DFT results

oxygen vacancy near the a-HfO$_2$/a-In$_3$GaZn$_2$O$_8$ interface (site with 2 Hf, 1 In and 1 Zn neighbors in amorphous HfO$_2$, 0.4 Å away from interface 1) was studied in r2SCAN meta-GGA (remark: one site in one model; includes a wider rearrangement of the stack; not converged with the cell's size; a lower structure may be missing; the same calculation in HSE06 missed its lab check), where its U_eff (q = +1) equals -0.66 eV.

the gas-phase ion-pair formation e⁻ + SiHCl2Br → SiHClBr⁺ + Cl⁻ + e⁻ was studied in B2GP-PLYP-D3(BJ)//ωB97X-D3(BJ) (remark: not checked against measurements), where its 0 K thermochemical limit for the reaction equals 8.76 eV.

Within DFT-LDA, polar orthorhombic (Pca21) Hf$_{0.5}$Zr$_{0.5}$O$_2$ with Sc on 12.5% of the cation sites and compensating vacancies on 3.12% of the O sites (zero stress, single Hf$_{14}$Zr$_{14}$Sc$_4$O$_{62}$ SQS, homogeneous polarization switching via Pbcm, O ions crossing the cation planes) (remark: the same calculation in r2SCAN+rVV10 missed its lab check; real films switch at far lower fields) is found to have an ideal coercive field from the steepest point of the switching energy profile, forward of 19.3 MV/cm and an intrinsic coercive field from the maximum slope of the switching path, backward of 19.7 MV/cm.

gaseous Fe(CO)4(NCMe)⁺ (doublet, cation of: (acetonitrile)tetracarbonyliron) was studied in ωB97X-D3(BJ), where its charge on the Fe atom from Hirshfeld population analysis (HPA) equals 0.08 e, its lowest Hirshfeld charge on any carbonyl ligand equals 0.13 e, its highest Hirshfeld charge on any carbonyl ligand equals 0.17 e, its Hirshfeld charge on the acetonitrile ligand equals 0.32 e, its Hirshfeld spin population on the Fe atom equals 0.91 and its min. Hirshfeld spin pop., single carbonyl ligand equals 0.01.

gaseous Mo(O)Et4 was studied in PBE0-D3(BJ), where its Mo-O bond length (central atom to ligand) equals 1.667 Å, its min. d(Mo-C) (central atom–ligand) equals 2.122 Å, its longest Mo–C distance from central atom to ligand equals 2.193 Å, its intrinsic atomic orbital charge on the central Mo equals 1.39 e and its Q$_{Bader}$ of the central Mo equals 2.02 e.

Within HSE06 hybrid DFT, a $\mathrm{La_{Ce}}$ center in ceria (cerium dioxide) [Fm$\bar{3}$m, No. 225] is found to have a minimum La–O interatomic distance in charge state +3 of 2.35 Å, a Δr(La) from the lattice site, q = +3 of 0.06 Å, a minimum La–O interatomic distance in charge state +2 of 2.36 Å, a Δr(La) from the lattice site, q = +2 of 0.05 Å, a minimum La–O interatomic distance in charge state +1 of 2.39 Å and a Δr(La) from the lattice site, q = +1 of 0.05 Å.

Within transition-state theory on rev-vdW-DF2//r2SCAN+rVV10, the reaction Ru(C6H6)(chd) → Ru(C6H6)* + chd (Ru(C6H6)(chd) = (benzene)(1,3-cyclohexadiene)ruthenium) on non-crystalline Si$_3$N$_4$ with 4.3 surface NH$_2$ and 4.3 surface NH per square nanometer (1.16 nm² supercell, gas pressure 10 Pa) (remark: this method missed its lab check on sticking probabilities; a lower path may exist; an upper limit; from a constrained structure, not a true saddle; its edge-sharing tetrahedra may be unusually reactive; one patch of a glass that a learned potential made; the slab has a lower form; with estimated vibrations) is found to have a log10(net TOF / s⁻¹) at 150 °C, without competing reactions of -22.7, a log10(net TOF / s⁻¹) at 250 °C, without competing reactions of -18.5, a log10(net TOF / s⁻¹) at 350 °C, without competing reactions of -15.6 and a log10(net TOF / s⁻¹) at 450 °C, without competing reactions of -13.6.

Within HSE06 on r2SCAN geometries, an O atom (of a hydroxyl; neighbours Ga at 1.97 Å (which has 4 O), In at 2.19 Å (6 O); H at 0.969 Å; 0.97 Å from the defect) at interstitial H (charge -1; as a hydroxyl; nearest metals Ga at 2.4 Å, Ga at 2.5 Å, Zn at 2.5 Å, Ga at 2.8 Å and In at 2.8 Å) in a-InGaZnO$_4$ cooled at a rate of 3 × 10¹² K/s (remark: such values missed their lab check; a learned potential made the glass; the structure isn't a minimum in HSE06; metals trap two of the electrons, and in HSE06 such forms are almost never as stable as charge +1; includes a lasting rearrangement of the glass) is found to have a C_Q (e²qQ/h) of ¹⁷O of -6.59 MHz and a η (EFG) of 0.67.